{"formula": "tetragonal Sc-Pd-Pt compound ScPdPt6", "sg": "P4/mmm", "case": "H in an interstitial position", "xc": "DFT-r2SCAN", "interstitial hydrogen binding energy [eV]": -0.30, "ΔV on adding one H atom [Å^3]": 4.2, "change in total magnetic moment of the cell on adding one H atom [μB]": 0.00}
{"formula": "orthorhombic cesium peroxide", "sg": "Immm", "xc": "r2SCAN+rVV10 for the defects, against the other code's G0W0 band edges", "p-type pinning energy E_pin(p) − E_VBM(G₀W₀) [eV]": 0.32, "n-type dopability limit EC − EF (EC from one-shot GW) [eV]": 1.15}